With r2SCAN on HSE06 geometries, we obtain for the Si_{C}–C_{i} center in 4H-carborundum (4H polytype, charge +1, spin 1/2, on the quasi-cubic site of C, about Cs symmetry, nucleus: C with 4 Si at 1.85 to 1.89 Å, 3.97 Å from the atom with the most spin, mean of 2 alike) (remark: this charge is never the stable one) a net unpaired spin inside the atomic Voronoi polyhedron of 0.014 electrons.